Calculated properties

| compound | space group | theory | remark | formation energy [eV per atom] |
|---|---|---|---|---|
| LaSc6AlN8 | C2/m | PBEsol | - | -1.8 |
| ordered SrCd0.5Zn0.5OTe | P3m1, #156 | PBEsol | - | -1.6 |
| Nb3VSe10 | Pm, #6 | PBEsol | - | -0.5 |
| Sc8Si2N2Se3S | C2/m | r²SCAN | - | -1.6 |
| Sc2Pt6B | Fm-3m | r²SCAN | - | -1.0 |
| Ag2CuAlTe4 | I-4, #82 | TM | doubtful: it includes the strain energy of another functional's geometry | 0.0 |
| La2Hf2SiO9 | C2/m, #12 | r²SCAN | - | -3.7 |
| Fe7Si | I4/mmm, #139 | PET-OMat-S (machine-learned potential) | - | -0.1 |